An O atom (bonded to 1 Ga and 2 Zn; 2.99 Å from the defect) at an O vacancy (charge 0; the missing O was bonded to 1 Ga and 3 Zn; nearest metals Ga at 1.6 Å, Zn at 1.8 Å, Zn at 1.8 Å, Zn at 3.1 Å and Ga at 3.4 Å) in amorphous InGaZnO₄ quenched at 3 K/ps was studied in HSE06 on r2SCAN geometries (remark: such values missed their lab check; a learned potential made the glass), where its ¹⁷O quadrupole coupling constant (C_Q) equals 5.45 MHz.